DFT results

| Crystal | Space group | Case | Functional | Remark | Average DOS within approximately ±0.2 eV of the Fermi level [states/eV per atom] |
|---|---|---|---|---|---|
| WAsBr | - | two-dimensional (2D) nanosheet, biaxial strain ε∥ = +1% | r2SCAN | doubtful | 0.195 |
| WHf₃Si₄ | Pmm2 | with the lattice vectors of WTi₃Si₄ | LAK | - | 0.347 |